Crystal & System & Method & Remark & Result \\
\hline
an O vacancy in amorphous In-Ga-Zn oxide (In:Ga:Zn = 3:1:1) & 168-atom sample no. 7 & DD-PBE0 + transition-state theory with r²SCAN prefactors & a learned potential made the glass; not checked against measurements; the highest saddle's energy is only estimated; corrected for the glass's own relaxation & log10 of the defect diffusion coefficient in cm²/s for charge state +2 at 100 °C -16.4; log10 of the defect diffusion coefficient in cm²/s for charge state +2 at 200 °C -13.0; log10 of the defect diffusion coefficient in cm²/s for charge state +2 at 300 °C -10.9; log10 of the defect diffusion coefficient in cm²/s for charge state +2 at 400 °C -9.3 \\
hydrogen interstitial (H_i) in amorphous In-Si oxide with In:Si = 5:1 & sample-averaged value & HSE06 + transition-state theory with r²SCAN prefactors & a learned potential made the glass; the activation energy is too high, to judge by measurements on In-Ga-Zn oxides & log10 of the defect diffusion coefficient in cm²/s for charge state +1 at 100 °C -19.2; log10 of the defect diffusion coefficient in cm²/s for charge state +1 at 200 °C -15.4; log10 of the defect diffusion coefficient in cm²/s for charge state +1 at 300 °C -13.0; log10 of the defect diffusion coefficient in cm²/s for charge state +1 at 400 °C -11.2 \\
hydrogen interstitial (H_i) in amorphous Ga-Zn oxide with Ga:Zn = 1:1 & structure 7, 162 atoms per cell & r²SCAN + transition-state theory & a learned potential made the glass; the activation energy is too high, to judge by measurements & log10 of the defect diffusion coefficient in cm²/s for charge state +1 at 100 °C -17.4; log10 of the defect diffusion coefficient in cm²/s for charge state +1 at 200 °C -14.1; log10 of the defect diffusion coefficient in cm²/s for charge state +1 at 300 °C -12.0; log10 of the defect diffusion coefficient in cm²/s for charge state +1 at 400 °C -10.5 \\
hydrogen interstitial (H_i) in amorphous Ga-Zn oxide with Ga:Zn = 5:1 & structure 2, 174 atoms per cell & HISS + transition-state theory with r²SCAN prefactors & a learned potential made the glass; the activation energy is too high, to judge by measurements & lg(D / cm² s⁻¹) at 100 °C, Fermi level at E$_C$, with trapping at charge -1 -24.2; lg(D / cm² s⁻¹) at 200 °C, Fermi level at E$_C$, with trapping at charge -1 -19.4; lg(D / cm² s⁻¹) at 300 °C, Fermi level at E$_C$, with trapping at charge -1 -16.3; lg(D / cm² s⁻¹) at 400 °C, Fermi level at E$_C$, with trapping at charge -1 -14.1 \\
oxygen vacancy point defect in non-crystalline In$_2$O$_3$ & structure 1, 180 atoms per cell & DD-PBE0 + transition-state theory with r²SCAN prefactors & a learned potential made the glass; not checked against measurements; corrected for the glass's own relaxation; a lower path may be missing & log10 of the defect diffusion coefficient in cm²/s for charge state +2 at 100 °C -13.6 \\
H interstitial in low-density amorphous InGaZnO$_4$ (5.24 g/cm³) & structure 5, 168 atoms per cell & DD-PBE0 + transition-state theory with r²SCAN prefactors & a learned potential made the glass; the activation energy is too high, to judge by measurements & lg(D / cm² s⁻¹) at 100 °C, Fermi level at E$_C$, with trapping at charge -1 -18.9; lg(D / cm² s⁻¹) at 200 °C, Fermi level at E$_C$, with trapping at charge -1 -15.0; lg(D / cm² s⁻¹) at 300 °C, Fermi level at E$_C$, with trapping at charge -1 -12.5; lg(D / cm² s⁻¹) at 400 °C, Fermi level at E$_C$, with trapping at charge -1 -10.7 \\
hydrogen interstitial (H_i) in amorphous In-W oxide with In:W = 14:1 & structure 5, 156 atoms per cell & HSE06 (relaxed in HSE06) + transition-state theory with r²SCAN prefactors & a learned potential made the glass; the activation energy is too high, to judge by measurements on In-Ga-Zn oxides & log10 of the defect diffusion coefficient in cm²/s for charge state +1 at 100 °C -19.4; log10 of the defect diffusion coefficient in cm²/s for charge state +1 at 200 °C -15.5; log10 of the defect diffusion coefficient in cm²/s for charge state +1 at 300 °C -12.9; log10 of the defect diffusion coefficient in cm²/s for charge state +1 at 400 °C -11.1 \\
an O vacancy in amorphous In-Ga-Zn oxide (In:Ga:Zn = 1:2:1) & 171-atom sample no. 3 & DD-PBE0 + transition-state theory with r²SCAN prefactors & a learned potential made the glass; not checked against measurements; corrected for the glass's own relaxation & lg(D / cm² s⁻¹) at 100 °C, Fermi level at E$_C$, with trapping at charge 0 -33.2 \\
hydrogen interstitial defect in amorphous In-Hf-Zn oxide of metal composition In:Hf:Zn = 3:1:2 & structure 1, 145 atoms per cell & HSE06 + transition-state theory with r²SCAN prefactors & a learned potential made the glass; the activation energy is too high, to judge by measurements on In-Ga-Zn oxides & log10 of the defect diffusion coefficient in cm²/s for charge state +1 at 100 °C -17.0; log10 of the defect diffusion coefficient in cm²/s for charge state +1 at 200 °C -13.8; log10 of the defect diffusion coefficient in cm²/s for charge state +1 at 300 °C -11.7; log10 of the defect diffusion coefficient in cm²/s for charge state +1 at 400 °C -10.3 \\
hydrogen interstitial (H_i) in amorphous Ga-Zn oxide with Ga:Zn = 1:2 & structure 6, 156 atoms per cell & r²SCAN + transition-state theory & a learned potential made the glass; the activation energy is too high, to judge by measurements & lg(D / cm² s⁻¹) at 100 °C, Fermi level at E$_C$, with trapping at charge -1 -14.3; lg(D / cm² s⁻¹) at 200 °C, Fermi level at E$_C$, with trapping at charge -1 -11.6; lg(D / cm² s⁻¹) at 300 °C, Fermi level at E$_C$, with trapping at charge -1 -9.9; lg(D / cm² s⁻¹) at 400 °C, Fermi level at E$_C$, with trapping at charge -1 -8.6 \\
interstitial H in amorphous In-Ga-Zn oxide (In:Ga:Zn = 5:1:3) & 168-atom sample no. 5 & HSE06 + transition-state theory with r²SCAN prefactors & a learned potential made the glass; the activation energy is too high, to judge by measurements & log10 of the defect diffusion coefficient in cm²/s for charge state +1 at 100 °C -21.6; log10 of the defect diffusion coefficient in cm²/s for charge state +1 at 200 °C -17.1; log10 of the defect diffusion coefficient in cm²/s for charge state +1 at 300 °C -14.1; log10 of the defect diffusion coefficient in cm²/s for charge state +1 at 400 °C -12.0 \\
amorphous SnO$_2$ containing an H_i defect & structure 3, 156 atoms per cell & HSE06 + transition-state theory with r²SCAN prefactors & a learned potential made the glass; the activation energy is too high, to judge by measurements on In-Ga-Zn oxides & log10 of the defect diffusion coefficient in cm²/s for charge state +1 at 100 °C -17.4; log10 of the defect diffusion coefficient in cm²/s for charge state +1 at 200 °C -14.3; log10 of the defect diffusion coefficient in cm²/s for charge state +1 at 300 °C -12.2; log10 of the defect diffusion coefficient in cm²/s for charge state +1 at 400 °C -10.8 \\
hydrogen interstitial (H_i) in amorphous Sn-Zn oxide with Sn:Zn = 1:1 & structure 3, 155 atoms per cell & r²SCAN + transition-state theory & a learned potential made the glass; the activation energy is too high, to judge by measurements on In-Ga-Zn oxides & lg(D / cm² s⁻¹) at 100 °C, Fermi level at E$_C$, with trapping at charge -1 -15.6; lg(D / cm² s⁻¹) at 200 °C, Fermi level at E$_C$, with trapping at charge -1 -12.8; lg(D / cm² s⁻¹) at 300 °C, Fermi level at E$_C$, with trapping at charge -1 -11.0; lg(D / cm² s⁻¹) at 400 °C, Fermi level at E$_C$, with trapping at charge -1 -9.7 \\
hydrogen interstitial defect in amorphous In-Sn-Zn oxide of metal composition In:Sn:Zn = 4:1:1 & sample-averaged value & HISS + transition-state theory with r²SCAN prefactors & a learned potential made the glass; the activation energy is too high, to judge by measurements on In-Ga-Zn oxides & lg(D / cm² s⁻¹) at 100 °C, Fermi level at E$_C$, with trapping at charge -1 -19.3; lg(D / cm² s⁻¹) at 200 °C, Fermi level at E$_C$, with trapping at charge -1 -15.4; lg(D / cm² s⁻¹) at 300 °C, Fermi level at E$_C$, with trapping at charge -1 -12.9; lg(D / cm² s⁻¹) at 400 °C, Fermi level at E$_C$, with trapping at charge -1 -11.1 \\
hydrogen interstitial (H_i) in amorphous In-Ga oxide with In:Ga = 1:2 & structure 1, 180 atoms per cell & HSE06 (relaxed in HSE06) + transition-state theory with r²SCAN prefactors & a learned potential made the glass; the activation energy is too high, to judge by measurements & lg(D / cm² s⁻¹) at 100 °C, Fermi level at E$_C$, with trapping at charge -1 -19.1; lg(D / cm² s⁻¹) at 200 °C, Fermi level at E$_C$, with trapping at charge -1 -15.4; lg(D / cm² s⁻¹) at 300 °C, Fermi level at E$_C$, with trapping at charge -1 -13.1; lg(D / cm² s⁻¹) at 400 °C, Fermi level at E$_C$, with trapping at charge -1 -11.4 \\
hydrogen interstitial (H_i) in amorphous Ga-Zn oxide with Ga:Zn = 1:5 & structure 6, 150 atoms per cell & r²SCAN + transition-state theory & a learned potential made the glass; the activation energy is too high, to judge by measurements & log10 of the defect diffusion coefficient in cm²/s for charge state +1 at 100 °C -18.8 \\
hydrogen interstitial (H_i) in amorphous Sn-Zn oxide with Sn:Zn = 1:2 & structure 5, 154 atoms per cell & DD-PBE0 + transition-state theory with r²SCAN prefactors & a learned potential made the glass; the activation energy is too high, to judge by measurements on In-Ga-Zn oxides & lg(D / cm² s⁻¹) at 100 °C, Fermi level at E$_C$, with trapping at charge -1 -23.7; lg(D / cm² s⁻¹) at 200 °C, Fermi level at E$_C$, with trapping at charge -1 -18.9; lg(D / cm² s⁻¹) at 300 °C, Fermi level at E$_C$, with trapping at charge -1 -15.8; lg(D / cm² s⁻¹) at 400 °C, Fermi level at E$_C$, with trapping at charge -1 -13.5 \\
hydrogen interstitial (H_i) in amorphous In-Ga oxide with In:Ga = 3:1 & structure 8, 180 atoms per cell & HSE06 (relaxed in HSE06) + transition-state theory with r²SCAN prefactors & a learned potential made the glass; the activation energy is too high, to judge by measurements & log10 of the defect diffusion coefficient in cm²/s for charge state +1 at 100 °C -20.3; log10 of the defect diffusion coefficient in cm²/s for charge state +1 at 200 °C -16.4; log10 of the defect diffusion coefficient in cm²/s for charge state +1 at 300 °C -13.8; log10 of the defect diffusion coefficient in cm²/s for charge state +1 at 400 °C -12.0 \\
hydrogen interstitial (H_i) in amorphous Ga-Zn oxide with Ga:Zn = 2:1 & structure 7, 168 atoms per cell & HISS + transition-state theory with r²SCAN prefactors & a learned potential made the glass; the activation energy is too high, to judge by measurements & lg(D / cm² s⁻¹) at 100 °C, Fermi level at E$_C$, with trapping at charge -1 -21.0; lg(D / cm² s⁻¹) at 200 °C, Fermi level at E$_C$, with trapping at charge -1 -17.1; lg(D / cm² s⁻¹) at 300 °C, Fermi level at E$_C$, with trapping at charge -1 -14.5; lg(D / cm² s⁻¹) at 400 °C, Fermi level at E$_C$, with trapping at charge -1 -12.7 \\
interstitial H in amorphous In-Ga-Mg oxide (In:Ga:Mg = 1:1:1) & 154-atom sample no. 6 & HISS + transition-state theory with r²SCAN prefactors & a learned potential made the glass; the activation energy is too high, to judge by measurements on In-Ga-Zn oxides & lg(D / cm² s⁻¹) at 100 °C, Fermi level at E$_C$, with trapping at charge -1 -29.4; lg(D / cm² s⁻¹) at 200 °C, Fermi level at E$_C$, with trapping at charge -1 -23.2; lg(D / cm² s⁻¹) at 300 °C, Fermi level at E$_C$, with trapping at charge -1 -19.2; lg(D / cm² s⁻¹) at 400 °C, Fermi level at E$_C$, with trapping at charge -1 -16.5 \\
hydrogen interstitial defect in amorphous In-W-Zn oxide of metal composition In:W:Zn = 3:1:2 & structure 4, 155 atoms per cell & r²SCAN + transition-state theory & a learned potential made the glass; the activation energy is too high, to judge by measurements on In-Ga-Zn oxides & log10 of the defect diffusion coefficient in cm²/s for charge state +1 at 100 °C -22.2; log10 of the defect diffusion coefficient in cm²/s for charge state +1 at 200 °C -18.0; log10 of the defect diffusion coefficient in cm²/s for charge state +1 at 300 °C -15.2; log10 of the defect diffusion coefficient in cm²/s for charge state +1 at 400 °C -13.3 \\